Formula, Space group, System, Functional, Remark, Result, experimental value
zinc-blende ZnO, -, -, vdW-DF, -, bulk modulus K 140 GPa, "ZnO (wurtzite, P63mc): bulk modulus = 139 GPa (low-temperature limit)"
NaLi₇HfO₆, #1, -, SevenNet-0 (machine-learned potential), -, VRH shear modulus G 41.69 GPa; isotropic Young's modulus in the Voigt–Reuss–Hill (VRH) scheme 105.0 GPa; frequency of the highest optical mode at Γ in the computed cell 648.1 cm^-1; excess enthalpy over a mechanical mixture of R-3 Li₈HfO₆ and R-3 Na₈HfO₆ 29.94 meV atom⁻¹; ν_VRH 0.259; aggregate compressional wave velocity V_P 5.714 km s⁻¹, -
tetragonal LaC2, I4/mmm, "(110) surface, 16.8 Å film", PBE, -, N(E) within ~0.2 eV of E_F 0.359 states/eV per atom, -
W₂MoS₆, -, 2D form, PBE, -, ionization potential (IP) 5.8 eV, -
TiSiGe, #13, -, r²SCAN, -, N(E) within ~0.4 eV of E_F 0.330 states/eV per atom, -
TiTaNbAl₉, #8, -, r²SCAN, -, mean separation ⟨d⟩ between niobium and its 12 closest neighbors 2.819 Å; mean separation ⟨d⟩ between tantalum and its 12 closest neighbors 2.818 Å, -
(10-10)-oriented PdNi₂ surface, #164, d_slab = 11.4 Å, PBE, -, electron work function 4.9 eV, -
MgCd₂ZnS₂O₂, #38, -, SevenNet-l3i5 (machine-learned potential), -, mean atomic volume 20 Å^3/atom, -
Ta₂VNbO₁₀, #38, -, WC, doubtful, harmonic average of the effective mass of holes over crystal directions 2.727 m_e, -
(001)-oriented pyrite CuS₂ surface, -, d_slab = 5.7 Å, r²SCAN+D3(BJ), -, electron work function 5.4 eV, -
(10-11)-oriented Ag₄Te₃ surface, #166, d_slab = 7.2 Å, PBE+D3(BJ), -, computed band gap E_g 0.0 eV, -
(11-20)-oriented Si₂CGe surface, #156, d_slab = 5.2 Å, PBEsol, -, N(E) within ~0.2 eV of E_F 0.514 states/eV per atom, -